Formula & System & Theory & Remark & Interface-and-field contribution to the energy relative to the polar capacitor [J/m2] \\
\hline
monoclinic P21/c ZrO$_2$ (001) sandwiched between Ta-terminated TaN(111) electrodes under short-circuit conditions & 8 cation planes thick, clamped to the polar phase's lattice, twofold axis a along the polar phase's long axis, rock-salt TaN strained to fit the film, abrupt single-domain model & RPBE on r2SCAN+rVV10 geometries & not checked against measurements; a band edge may be pinned at the Fermi level; an electrode reconstructed in the reference capacitor & 0.30 \\